Relaxed structures from a DFT study of P on C's site at the Si core of the basal 90° Shockley partial in SiC (P63mc)

They can include metastable forms and reference structures, such as a clean host or a free molecule. Learned potentials proposed many of the starting structures, and made any amorphous part.

The defect in the dipole's cell (C447PSi448, charge +1), relaxed in r2SCAN:
896
Lattice="19.5527 -20.1928 -1.5565 17.7566 20.1928 1.5522 0 0 12.3107" pbc="T T T"
Si 8.973 -2.387 -0.185
C 8.889 -5.504 -0.063
C 17.584 -17.963 -0.012
Si 19.376 -17.341 -0.008
C 19.457 -15.448 -0.01
Si 15.944 -14.79 -0.01
Si 21.245 -14.825 -0.011
C 15.971 -12.902 -0.01
C 21.284 -12.922 -0.013
Si 14.207 -12.272 -0.011
Si 19.512 -12.289 -0.012
Si 24.852 -12.318 -0.02
C 14.204 -10.4 -0.012
C 19.519 -10.397 -0.011
C 24.863 -10.405 -0.015
Si 12.428 -9.788 -0.013
Si 17.74 -9.766 -0.011
Si 23.076 -9.771 -0.013
Si 28.437 -9.777 -0.017
C 12.41 -7.915 -0.019
C 17.717 -7.873 -0.011
C 23.061 -7.863 -0.011
C 28.446 -7.847 -0.01
Si 8.882 -7.352 -0.035
Si 14.168 -7.282 -0.012
Si 19.483 -7.244 -0.01
Si 24.837 -7.243 -0.01
Si 30.239 -7.214 -0.017
C 14.126 -5.405 -0.009
C 19.428 -5.352 -0.009
C 24.802 -5.333 -0.007
C 30.264 -5.286 -0.021
Si 10.642 -4.887 -0.019
Si 26.622 -4.856 0.027
Si 5.41 -4.812 -0.021
Si 15.868 -4.748 -0.007
Si 21.188 -4.71 -0.011
Si 32.092 -4.689 -0.012
C 10.651 -3.056 -0.009
C 5.492 -2.926 -0.019
C 15.767 -2.857 0
C 21.067 -2.81 -0.014
C 32.173 -2.781 -0.017
Si 13.982 -2.253 0.002
Si 3.793 -2.238 0.011
Si 19.244 -2.195 -0.007
Si 30.399 -2.094 -0.028
Si 24.377 -2.036 -0.004
C 13.78 -0.366 0.026
C 19.044 -0.31 -0.004
C 36.017 -0.302 -0.004
P 26.542 -2.648 0.123
C 4.057 -0.346 0.072
Si 5.934 0.242 0.123
Si 11.987 0.228 0.07
Si 27.18 0.532 0.377
Si 9.404 0.203 1.201
C 8.072 -3.028 1.362
Si 25.072 0.536 1.403
C 8.967 2.094 1.413
C 20.235 -17.979 1.534
C 22.121 -15.467 1.53
C 16.81 -15.429 1.528
Si 23.921 -14.854 1.522
Si 18.588 -14.807 1.528
C 13.327 -12.878 1.529
C 18.624 -12.911 1.527
C 23.953 -12.942 1.522
Si 16.857 -12.279 1.527
Si 22.178 -12.3 1.527
C 11.548 -10.408 1.527
C 16.859 -10.397 1.527
C 22.188 -10.399 1.529
C 27.541 -10.416 1.523
Si 9.772 -9.805 1.524
Si 15.083 -9.775 1.527
Si 20.405 -9.765 1.528
Si 25.759 -9.77 1.526
C 9.763 -7.942 1.511
C 15.06 -7.892 1.526
C 20.386 -7.864 1.53
C 25.761 -7.845 1.529
Si 11.527 -7.324 1.526
Si 16.82 -7.257 1.529
Si 22.158 -7.234 1.529
Si 27.561 -7.234 1.549
C 6.257 -5.456 1.516
C 11.507 -5.463 1.529
C 16.767 -5.371 1.531
C 22.109 -5.336 1.529
Si 8.029 -4.877 1.457
Si 13.238 -4.786 1.529
Si 18.518 -4.726 1.531
Si 23.875 -4.687 1.533
Si 29.4 -4.668 1.539
C 2.893 -2.871 1.542
C 13.164 -2.896 1.541
C 18.402 -2.832 1.534
Si 6.374 -2.358 1.526
Si 11.393 -2.311 1.525
Si 16.599 -2.215 1.541
Si 21.884 -2.171 1.547
Si 33.134 -2.17 1.528
C 21.675 -0.287 1.53
C 33.367 -0.278 1.503
Si 19.874 0.334 1.542
Si 35.171 0.339 1.526
Si 29.958 0.423 1.54
C 14.378 2.178 1.549
C 19.717 2.224 1.542
Si 5.184 2.795 1.544
Si 10.751 2.755 1.515
Si 16.148 2.823 1.545
Si 21.458 2.876 1.542
Si 31.87 2.905 1.548
C 5.249 4.696 1.535
C 10.688 4.658 1.53
C 16.066 4.713 1.542
C 21.392 4.755 1.546
C 31.925 4.786 1.545
Si 7.057 5.303 1.508
Si 12.469 5.314 1.539
Si 17.835 5.357 1.543
C 7.078 7.226 1.526
C 12.445 7.225 1.54
C 17.797 7.252 1.543
C 23.118 7.284 1.548
C 28.426 7.325 1.544
Si 10.657 7.848 1.537
Si 16.013 7.87 1.543
Si 21.34 7.89 1.545
Si 26.65 7.919 1.549
C 10.661 9.767 1.541
C 16.008 9.765 1.544
C 21.329 9.766 1.543
C 26.643 9.778 1.539
Si 14.231 10.4 1.543
Si 19.558 10.397 1.543
Si 24.867 10.385 1.54
C 14.254 12.308 1.546
C 19.573 12.287 1.545
C 24.865 12.251 1.535
Si 16.044 12.929 1.547
Si 21.348 12.899 1.542
C 16.1 14.824 1.549
C 21.391 14.781 1.543
Si 17.897 15.45 1.55
C 27.574 -5.319 1.566
C 23.719 -2.782 1.552
C 29.513 -2.76 1.56
C 11.153 -0.421 1.592
C 1.349 -0.317 1.552
C 16.384 -0.33 1.558
Si 3.156 0.302 1.568
Si 14.563 0.285 1.582
C 3.356 2.194 1.551
C 30.095 2.304 1.565
C 24.914 2.384 1.551
Si 26.666 2.997 1.607
C 26.665 4.849 1.575
Si 23.144 5.408 1.552
Si 28.427 5.463 1.55
C 18.011 17.346 1.556
Si 16.266 17.996 1.552
Si 27.823 -2.004 1.814
C 6.746 -0.523 1.758
C 28.19 -0.184 1.78
C 8.277 -0.527 2.471
Si 8.807 -2.358 2.905
Si 8.881 -7.339 3.046
C 8.877 -5.48 3.02
Si 10.616 -4.831 3.049
Si 24.671 -2.111 3.046
C 24.405 -0.235 2.997
C 30.837 -0.241 3.027
Si 22.541 0.366 3.048
Si 7.942 2.717 2.971
C 7.955 4.64 3.026
C 17.581 -17.962 3.068
Si 19.373 -17.34 3.071
C 19.455 -15.447 3.068
Si 15.954 -14.778 3.068
Si 21.243 -14.824 3.067
C 15.978 -12.895 3.068
C 21.282 -12.922 3.065
Si 14.209 -12.273 3.069
Si 19.511 -12.288 3.067
Si 24.855 -12.318 3.059
C 14.206 -10.402 3.067
C 19.518 -10.396 3.068
C 24.866 -10.404 3.065
Si 12.431 -9.793 3.065
Si 17.739 -9.767 3.067
Si 23.083 -9.761 3.065
Si 28.438 -9.777 3.069
C 12.416 -7.925 3.06
C 17.716 -7.874 3.068
C 28.451 -7.851 3.084
C 23.076 -7.846 3.066
Si 14.17 -7.283 3.063
Si 19.483 -7.244 3.069
Si 24.858 -7.206 3.067
Si 30.242 -7.216 3.079
C 14.129 -5.406 3.064
C 19.427 -5.354 3.07
C 24.833 -5.283 3.064
C 30.271 -5.294 3.088
Si 5.411 -4.818 3.065
Si 15.868 -4.746 3.07
Si 21.187 -4.711 3.071
Si 32.102 -4.701 3.078
Si 26.63 -4.633 3.082
C 5.498 -2.941 3.073
C 10.573 -2.937 3.056
C 15.764 -2.853 3.077
C 21.054 -2.817 3.08
C 32.213 -2.804 3.087
C 26.589 -2.688 3.111
Si 3.789 -2.248 3.081
Si 13.973 -2.247 3.085
Si 19.241 -2.198 3.078
Si 30.467 -2.106 3.094
C 13.694 -0.365 3.139
C 3.975 -0.35 3.11
C 19.035 -0.314 3.074
C 36.007 -0.301 3.076
Si 5.768 0.239 3.146
Si 0.511 0.322 3.094
Si 17.236 0.313 3.086
Si 32.582 0.369 3.059
C 6.07 2.13 3.067
C 11.66 2.119 3.086
C 17.065 2.206 3.082
C 22.351 2.25 3.079
C 32.718 2.261 3.08
Si 2.491 2.83 3.093
Si 13.45 2.782 3.089
Si 18.818 2.847 3.079
Si 24.069 2.933 3.101
Si 34.494 2.875 3.079
Si 29.285 3.013 3.1
C 13.376 4.681 3.08
C 18.738 4.732 3.081
C 24.03 4.802 3.1
C 29.303 4.86 3.086
Si 9.759 5.275 3.064
Si 15.155 5.335 3.082
Si 20.496 5.378 3.084
Si 25.781 5.45 3.108
Si 31.074 5.443 3.084
C 9.759 7.205 3.075
C 15.122 7.239 3.082
C 20.462 7.265 3.083
C 25.769 7.313 3.091
Si 7.979 7.854 3.069
Si 13.334 7.858 3.081
Si 18.682 7.88 3.082
Si 23.993 7.907 3.086
Si 29.311 7.923 3.083
C 13.333 9.766 3.083
C 18.672 9.766 3.082
C 23.983 9.771 3.08
Si 11.556 10.413 3.081
Si 16.9 10.399 3.082
Si 22.211 10.392 3.081
C 11.571 12.341 3.085
C 16.92 12.297 3.084
C 22.217 12.271 3.08
Si 13.372 12.949 3.084
Si 18.702 12.918 3.084
Si 23.99 12.869 3.074
C 18.757 14.808 3.087
C 13.416 14.852 3.085
Si 20.542 15.428 3.085
Si 15.23 15.467 3.087
C 15.338 17.366 3.089
Si 18.918 17.98 3.095
Si 11.816 0.219 3.187
C 27.532 2.395 3.159
Si 27.892 0.601 3.483
Si 8.339 0.212 4.293
C 8.057 -3.007 4.496
Si 29.989 0.551 4.487
C 8.796 2.081 4.503
C 20.235 -17.978 4.608
C 22.121 -15.465 4.604
C 16.807 -15.432 4.607
Si 23.92 -14.852 4.597
Si 18.587 -14.808 4.608
C 13.323 -12.886 4.608
C 18.623 -12.912 4.606
C 23.953 -12.94 4.597
Si 16.857 -12.279 4.608
Si 22.178 -12.297 4.602
C 11.549 -10.408 4.604
C 16.859 -10.396 4.607
C 22.19 -10.395 4.604
C 27.538 -10.416 4.601
Si 9.772 -9.806 4.599
Si 15.083 -9.773 4.605
Si 20.407 -9.762 4.605
Si 25.761 -9.76 4.602
C 9.764 -7.944 4.584
C 15.059 -7.89 4.604
C 20.391 -7.86 4.606
C 25.762 -7.831 4.606
Si 11.526 -7.322 4.59
Si 16.819 -7.256 4.606
Si 22.167 -7.225 4.606
Si 27.548 -7.19 4.615
C 6.257 -5.462 4.597
C 11.505 -5.458 4.582
C 16.766 -5.371 4.609
C 22.123 -5.324 4.606
C 27.542 -5.25 4.626
Si 8.02 -4.868 4.556
Si 13.244 -4.798 4.603
Si 18.518 -4.727 4.61
Si 23.899 -4.669 4.605
Si 29.348 -4.609 4.611
C 2.896 -2.866 4.621
C 13.177 -2.918 4.612
C 18.399 -2.834 4.615
C 23.806 -2.765 4.595
C 29.35 -2.628 4.607
Si 11.411 -2.364 4.625
Si 6.377 -2.299 4.609
Si 16.599 -2.216 4.618
Si 21.937 -2.17 4.602
Si 33.152 -2.172 4.616
C 1.364 -0.317 4.642
C 16.398 -0.33 4.624
C 21.687 -0.291 4.578
C 33.374 -0.28 4.612
Si 14.588 0.287 4.64
Si 19.882 0.331 4.601
Si 35.172 0.34 4.62
Si 25.116 0.393 4.599
C 3.37 2.188 4.635
C 14.394 2.181 4.623
C 19.717 2.222 4.616
C 24.958 2.288 4.632
C 30.15 2.4 4.627
Si 10.681 2.683 4.598
Si 5.204 2.78 4.628
Si 16.156 2.826 4.621
Si 21.457 2.869 4.617
Si 31.901 2.944 4.622
C 10.655 4.618 4.61
C 5.257 4.686 4.616
C 16.07 4.715 4.619
C 21.391 4.752 4.621
C 31.944 4.814 4.621
Si 7.064 5.29 4.588
Si 12.452 5.293 4.616
Si 17.837 5.358 4.62
Si 23.138 5.419 4.627
Si 28.426 5.455 4.634
C 7.08 7.218 4.604
C 12.437 7.213 4.618
C 17.799 7.252 4.621
C 23.114 7.292 4.624
C 28.426 7.32 4.625
Si 10.655 7.848 4.614
Si 16.014 7.87 4.62
Si 21.338 7.893 4.622
Si 26.65 7.918 4.627
C 10.661 9.767 4.619
C 16.008 9.765 4.621
C 21.327 9.768 4.62
C 26.643 9.776 4.616
Si 14.232 10.403 4.621
Si 19.557 10.397 4.621
Si 24.868 10.387 4.618
C 14.254 12.311 4.623
C 19.572 12.287 4.622
C 24.866 12.256 4.612
Si 16.045 12.93 4.623
Si 21.347 12.898 4.62
C 16.1 14.825 4.625
C 21.39 14.779 4.622
Si 17.898 15.451 4.627
C 18.011 17.349 4.633
Si 16.264 17.996 4.631
Si 27.384 -2.057 4.701
C 6.594 -0.403 4.688
Si 3.184 0.297 4.668
Si 26.667 2.987 4.681
C 26.661 4.842 4.653
C 11.021 -0.534 4.835
C 26.894 -0.226 4.805
C 9.481 -0.555 5.513
Si 8.973 -2.387 5.971
C 17.584 -17.963 6.143
Si 19.376 -17.341 6.148
C 19.457 -15.448 6.146
Si 15.942 -14.792 6.145
Si 21.245 -14.824 6.144
C 15.97 -12.903 6.145
C 21.284 -12.921 6.142
Si 14.206 -12.272 6.145
Si 19.512 -12.288 6.144
Si 24.853 -12.314 6.135
C 14.204 -10.4 6.143
C 19.52 -10.395 6.144
C 24.865 -10.4 6.14
Si 12.428 -9.788 6.142
Si 17.741 -9.765 6.144
Si 23.083 -9.758 6.143
Si 28.435 -9.769 6.139
C 12.409 -7.915 6.137
C 17.718 -7.872 6.145
C 23.075 -7.844 6.145
C 28.446 -7.837 6.146
Si 8.882 -7.352 6.121
Si 14.167 -7.282 6.143
Si 19.486 -7.241 6.145
Si 24.857 -7.202 6.145
Si 30.24 -7.212 6.138
C 8.888 -5.504 6.092
C 14.126 -5.405 6.146
C 19.432 -5.35 6.146
C 24.829 -5.285 6.15
C 30.267 -5.291 6.134
Si 10.642 -4.887 6.136
Si 5.41 -4.812 6.134
Si 15.868 -4.748 6.148
Si 21.195 -4.706 6.144
Si 32.091 -4.691 6.144
C 10.651 -3.056 6.146
C 5.492 -2.926 6.137
C 21.079 -2.81 6.141
C 32.176 -2.784 6.139
Si 19.254 -2.196 6.148
Si 30.394 -2.105 6.127
C 24.23 -0.259 6.101
C 30.657 -0.214 6.085
Si 22.483 0.354 6.127
Si 32.512 0.376 6.128
C 11.687 2.121 6.141
Si 7.953 2.721 6.09
C 7.958 4.643 6.125
Si 9.759 5.279 6.144
Si 7.978 7.856 6.147
Si 26.621 -4.625 6.184
C 15.765 -2.857 6.155
C 26.562 -2.687 6.245
Si 13.981 -2.254 6.158
Si 3.794 -2.238 6.166
Si 24.635 -2.112 6.164
C 13.779 -0.366 6.182
C 4.058 -0.346 6.227
C 19.049 -0.312 6.151
C 36.02 -0.303 6.152
Si 11.986 0.228 6.225
Si 0.507 0.323 6.169
Si 17.233 0.313 6.165
C 6.1 2.139 6.184
C 17.064 2.205 6.162
C 22.343 2.248 6.151
C 32.705 2.26 6.158
C 27.516 2.361 6.229
Si 2.489 2.833 6.168
Si 13.462 2.794 6.152
Si 18.82 2.843 6.158
Si 24.062 2.939 6.155
Si 34.489 2.871 6.16
Si 29.272 2.956 6.179
C 13.381 4.688 6.155
C 18.739 4.73 6.159
C 24.026 4.805 6.159
C 29.294 4.825 6.171
Si 15.158 5.338 6.156
Si 20.498 5.375 6.16
Si 31.066 5.43 6.161
Si 25.779 5.451 6.183
C 9.759 7.208 6.152
C 15.124 7.24 6.158
C 20.462 7.263 6.161
C 25.768 7.315 6.169
Si 13.335 7.857 6.156
Si 18.682 7.879 6.16
Si 23.992 7.907 6.164
Si 29.311 7.924 6.161
C 13.336 9.763 6.158
C 18.673 9.766 6.16
C 23.983 9.772 6.158
Si 11.559 10.408 6.159
Si 16.9 10.399 6.16
Si 22.211 10.392 6.159
C 11.58 12.328 6.164
C 16.92 12.298 6.162
C 22.217 12.27 6.158
Si 13.376 12.945 6.165
Si 18.702 12.919 6.162
Si 23.991 12.866 6.153
C 13.425 14.845 6.169
C 18.757 14.809 6.164
Si 20.543 15.43 6.163
Si 15.235 15.465 6.167
C 15.35 17.363 6.173
Si 18.92 17.98 6.175
Si 5.934 0.242 6.278
Si 27.168 0.548 6.53
Si 9.404 0.203 7.356
C 8.072 -3.028 7.518
Si 8.029 -4.877 7.612
Si 25.075 0.54 7.556
C 8.967 2.094 7.568
C 20.235 -17.98 7.689
C 22.121 -15.467 7.685
C 16.808 -15.431 7.683
Si 23.921 -14.854 7.677
Si 18.587 -14.807 7.683
C 13.327 -12.879 7.684
C 18.623 -12.912 7.682
C 23.953 -12.941 7.676
Si 16.857 -12.28 7.682
Si 22.178 -12.298 7.68
C 11.548 -10.409 7.682
C 16.859 -10.397 7.682
C 22.19 -10.395 7.681
C 27.539 -10.415 7.676
Si 9.772 -9.805 7.68
Si 15.083 -9.775 7.682
Si 20.407 -9.763 7.683
Si 25.76 -9.761 7.679
C 9.763 -7.942 7.667
C 15.06 -7.892 7.681
C 20.389 -7.862 7.684
C 25.763 -7.833 7.684
Si 11.527 -7.324 7.681
Si 16.82 -7.256 7.683
Si 22.164 -7.228 7.683
Si 27.552 -7.198 7.686
C 6.257 -5.456 7.671
C 11.506 -5.464 7.684
C 16.767 -5.371 7.686
C 22.116 -5.33 7.685
C 27.562 -5.273 7.698
Si 13.237 -4.786 7.684
Si 18.518 -4.726 7.684
Si 23.887 -4.676 7.684
Si 29.392 -4.659 7.684
C 2.893 -2.871 7.698
C 13.163 -2.896 7.696
C 18.4 -2.833 7.684
C 23.769 -2.781 7.686
C 29.465 -2.758 7.681
Si 6.374 -2.359 7.681
Si 11.392 -2.311 7.681
Si 16.598 -2.216 7.694
Si 21.926 -2.172 7.683
Si 33.136 -2.172 7.68
Si 27.671 -2.091 7.725
C 11.152 -0.421 7.747
C 1.35 -0.317 7.708
C 16.384 -0.33 7.711
C 21.686 -0.291 7.683
C 33.371 -0.279 7.659
Si 3.157 0.302 7.724
Si 14.563 0.285 7.737
Si 19.883 0.331 7.693
Si 35.173 0.339 7.681
Si 29.937 0.402 7.679
C 3.356 2.194 7.707
C 14.379 2.178 7.704
C 19.721 2.222 7.696
C 30.087 2.293 7.716
C 24.91 2.39 7.707
Si 5.184 2.795 7.7
Si 10.751 2.756 7.67
Si 16.149 2.823 7.7
Si 21.464 2.869 7.694
Si 31.864 2.899 7.701
C 5.25 4.696 7.691
C 10.687 4.659 7.686
C 16.066 4.713 7.697
C 21.394 4.751 7.7
C 31.923 4.783 7.7
C 26.664 4.854 7.729
Si 7.057 5.304 7.664
Si 12.469 5.314 7.694
Si 17.835 5.357 7.697
Si 23.144 5.407 7.707
Si 28.426 5.465 7.705
C 7.077 7.226 7.682
C 12.444 7.225 7.696
C 17.798 7.251 7.698
C 23.118 7.284 7.703
C 28.425 7.326 7.699
Si 10.655 7.849 7.693
Si 16.013 7.87 7.698
Si 21.34 7.89 7.7
Si 26.65 7.92 7.705
C 10.659 9.769 7.697
C 16.008 9.764 7.699
C 21.329 9.766 7.698
C 26.643 9.778 7.695
Si 14.232 10.4 7.699
Si 19.558 10.397 7.699
Si 24.866 10.385 7.696
C 14.256 12.307 7.702
C 19.573 12.287 7.7
C 24.865 12.251 7.691
Si 16.045 12.928 7.702
Si 21.348 12.899 7.698
C 16.102 14.823 7.705
C 21.391 14.781 7.699
Si 17.899 15.449 7.705
C 18.014 17.346 7.712
Si 16.271 17.995 7.709
Si 26.661 3.004 7.756
C 6.746 -0.523 7.914
C 28.162 -0.234 7.888
C 8.277 -0.527 8.627
Si 8.807 -2.358 9.061
Si 7.942 2.717 9.127
C 17.579 -17.963 9.222
Si 19.371 -17.34 9.225
C 19.454 -15.448 9.223
Si 15.953 -14.779 9.223
Si 21.243 -14.824 9.221
C 15.977 -12.895 9.223
C 21.282 -12.922 9.219
Si 14.209 -12.274 9.224
Si 19.511 -12.289 9.221
Si 24.855 -12.318 9.212
C 14.206 -10.403 9.223
C 19.518 -10.396 9.221
C 24.866 -10.404 9.217
Si 12.431 -9.793 9.22
Si 17.739 -9.767 9.222
Si 23.083 -9.762 9.22
Si 28.437 -9.776 9.215
C 12.416 -7.925 9.215
C 17.716 -7.874 9.222
C 23.075 -7.847 9.222
C 28.449 -7.848 9.219
Si 8.882 -7.339 9.201
Si 14.17 -7.283 9.218
Si 19.483 -7.244 9.222
Si 24.856 -7.207 9.222
Si 30.241 -7.215 9.227
C 8.877 -5.48 9.175
C 14.129 -5.406 9.219
C 19.427 -5.354 9.224
C 24.83 -5.286 9.223
C 30.268 -5.293 9.235
Si 5.411 -4.818 9.22
Si 10.616 -4.831 9.205
Si 15.868 -4.746 9.225
Si 21.187 -4.712 9.221
Si 32.099 -4.7 9.227
Si 26.624 -4.633 9.22
C 5.498 -2.941 9.228
C 10.573 -2.937 9.211
C 15.764 -2.853 9.231
C 21.054 -2.818 9.211
C 32.203 -2.804 9.228
C 26.578 -2.691 9.184
Si 3.789 -2.248 9.236
Si 13.973 -2.247 9.24
Si 19.241 -2.198 9.222
Si 24.67 -2.112 9.189
Si 30.451 -2.108 9.204
C 19.034 -0.314 9.223
C 36.007 -0.301 9.233
C 24.403 -0.235 9.153
C 30.829 -0.245 9.17
Si 0.511 0.322 9.25
Si 17.235 0.313 9.238
Si 22.54 0.366 9.201
Si 32.575 0.366 9.208
C 6.07 2.13 9.223
C 11.66 2.12 9.241
C 17.065 2.206 9.236
C 22.351 2.25 9.237
C 32.715 2.258 9.234
Si 2.491 2.83 9.248
Si 13.45 2.782 9.244
Si 18.818 2.847 9.232
Si 34.491 2.874 9.233
Si 29.284 3.012 9.249
C 7.955 4.64 9.181
C 13.376 4.681 9.235
C 18.738 4.732 9.235
C 29.303 4.859 9.239
Si 9.759 5.276 9.22
Si 15.155 5.335 9.237
Si 20.496 5.378 9.236
Si 31.074 5.442 9.238
C 9.758 7.205 9.23
C 15.122 7.239 9.237
C 20.462 7.265 9.237
C 25.769 7.313 9.248
Si 7.978 7.856 9.223
Si 13.334 7.858 9.236
Si 18.682 7.88 9.237
Si 23.993 7.906 9.242
Si 29.311 7.923 9.239
C 13.334 9.766 9.238
C 18.673 9.766 9.237
C 23.983 9.771 9.236
Si 11.557 10.414 9.236
Si 16.9 10.399 9.238
Si 22.211 10.392 9.236
C 11.573 12.34 9.239
C 16.921 12.297 9.24
C 22.217 12.271 9.236
Si 13.373 12.948 9.239
Si 18.702 12.918 9.24
Si 23.99 12.869 9.229
C 13.418 14.849 9.24
C 18.757 14.808 9.243
Si 20.543 15.427 9.24
Si 15.231 15.466 9.242
C 15.341 17.365 9.243
C 3.975 -0.35 9.266
C 13.694 -0.365 9.294
Si 5.768 0.239 9.302
Si 11.816 0.219 9.342
C 27.53 2.398 9.3
Si 24.067 2.935 9.255
C 24.029 4.803 9.257
Si 25.781 5.449 9.265
Si 18.919 17.979 9.251
Si 27.886 0.6 9.583
Si 8.339 0.212 10.448
Si 27.513 -1.992 10.633
Si 29.98 0.55 10.626
C 9.764 -7.944 10.74
Si 11.526 -7.322 10.745
C 11.505 -5.458 10.737
Si 8.02 -4.868 10.711
C 8.058 -3.007 10.651
C 23.753 -2.769 10.726
C 29.379 -2.627 10.733
Si 21.894 -2.169 10.738
C 21.671 -0.288 10.729
Si 25.113 0.399 10.743
C 8.796 2.08 10.658
Si 7.064 5.29 10.743
C 20.234 -17.978 10.763
C 22.12 -15.465 10.759
C 16.807 -15.432 10.763
Si 23.92 -14.853 10.752
Si 18.587 -14.809 10.763
C 13.323 -12.887 10.763
C 18.623 -12.912 10.761
C 23.953 -12.941 10.751
Si 16.857 -12.279 10.762
Si 22.177 -12.3 10.756
C 11.549 -10.409 10.759
C 16.859 -10.396 10.762
C 22.188 -10.399 10.757
C 27.54 -10.417 10.753
Si 9.772 -9.806 10.754
Si 15.083 -9.773 10.761
Si 20.405 -9.765 10.76
Si 25.759 -9.769 10.755
C 15.059 -7.89 10.759
C 20.387 -7.863 10.761
C 25.759 -7.844 10.76
Si 16.819 -7.256 10.761
Si 22.16 -7.232 10.76
Si 27.553 -7.223 10.753
C 6.258 -5.462 10.753
C 16.766 -5.371 10.763
C 22.115 -5.33 10.762
C 27.547 -5.288 10.76
Si 13.244 -4.797 10.758
Si 18.517 -4.727 10.763
Si 23.886 -4.682 10.756
Si 29.352 -4.62 10.758
C 2.895 -2.866 10.777
C 13.178 -2.918 10.768
C 18.4 -2.833 10.765
Si 11.411 -2.364 10.781
Si 6.378 -2.299 10.764
Si 16.6 -2.216 10.77
Si 33.142 -2.172 10.763
C 6.594 -0.403 10.843
C 1.364 -0.317 10.797
C 16.398 -0.33 10.777
C 33.367 -0.28 10.764
Si 3.184 0.297 10.823
Si 14.588 0.288 10.795
Si 19.871 0.334 10.752
Si 35.168 0.34 10.774
C 3.37 2.188 10.79
C 14.394 2.181 10.777
C 19.712 2.224 10.77
C 24.959 2.289 10.788
C 30.145 2.397 10.778
Si 10.682 2.683 10.754
Si 5.204 2.78 10.783
Si 16.156 2.826 10.775
Si 21.451 2.876 10.769
Si 31.898 2.942 10.775
Si 26.671 2.979 10.835
C 10.655 4.618 10.765
C 5.257 4.686 10.77
C 16.07 4.715 10.774
C 21.389 4.757 10.775
C 26.663 4.836 10.808
C 31.943 4.812 10.776
Si 12.452 5.294 10.771
Si 17.837 5.359 10.774
Si 23.138 5.42 10.783
Si 28.427 5.453 10.789
C 7.08 7.218 10.759
C 12.437 7.214 10.773
C 17.799 7.253 10.776
C 23.114 7.292 10.78
C 28.426 7.318 10.78
Si 10.654 7.848 10.769
Si 16.014 7.87 10.775
Si 21.338 7.893 10.777
Si 26.651 7.918 10.783
C 10.661 9.767 10.773
C 16.008 9.765 10.776
C 21.327 9.768 10.776
C 26.643 9.776 10.772
Si 14.232 10.403 10.776
Si 19.557 10.397 10.777
Si 24.868 10.386 10.773
C 14.254 12.311 10.778
C 19.572 12.287 10.778
C 24.866 12.255 10.767
Si 16.044 12.93 10.779
Si 21.348 12.898 10.776
C 16.1 14.825 10.781
C 21.39 14.779 10.777
Si 17.898 15.451 10.782
C 18.01 17.349 10.788
Si 16.263 17.996 10.786
C 26.906 -0.21 10.934
C 11.022 -0.534 10.991
C 9.481 -0.555 11.668
C 24.186 -0.209 12.249
C 30.644 -0.206 12.241
Si 7.953 2.72 12.246
Si 0.506 0.323 12.324
Si 17.229 0.314 12.32
Si 22.443 0.385 12.279
Si 32.509 0.378 12.282
C 6.1 2.139 12.339
C 11.687 2.121 12.297
C 17.062 2.205 12.317
C 22.332 2.265 12.306
C 32.704 2.261 12.313
Si 2.488 2.833 12.323
Si 13.462 2.794 12.308
Si 18.817 2.845 12.313
Si 24.061 2.939 12.311
Si 34.488 2.871 12.315
Si 29.274 2.952 12.335
C 7.958 4.643 12.28
C 13.381 4.687 12.31
C 18.738 4.731 12.314
C 24.026 4.804 12.315
C 29.294 4.822 12.326
Si 9.759 5.279 12.299
Si 15.158 5.339 12.311
Si 20.496 5.377 12.316
Si 25.781 5.447 12.338
Si 31.066 5.429 12.317
C 9.76 7.207 12.307
C 15.124 7.24 12.313
C 20.462 7.264 12.316
C 25.768 7.311 12.324
Si 7.979 7.854 12.301
Si 13.335 7.857 12.311
Si 18.682 7.88 12.315
Si 23.993 7.906 12.319
Si 29.311 7.923 12.316
C 13.335 9.764 12.313
C 18.672 9.766 12.315
C 23.983 9.771 12.313
Si 11.558 10.409 12.313
Si 16.899 10.399 12.316
Si 22.211 10.391 12.314
C 11.577 12.33 12.318
C 16.92 12.298 12.318
C 22.217 12.27 12.313
Si 13.374 12.946 12.319
Si 18.702 12.919 12.317
Si 23.991 12.866 12.308
C 13.422 14.848 12.323
C 18.756 14.809 12.32
Si 20.543 15.43 12.319
Si 15.233 15.466 12.321
C 15.343 17.365 12.325
Si 18.919 17.98 12.331
C 27.519 2.349 12.389
